CAM-B3LYP predicts that K6OSe2 in #164 has a calculated electronic band gap of 5.5 eV. PBEsol gives PtSiTi in #62 a calculated electronic band gap of 0.0 eV.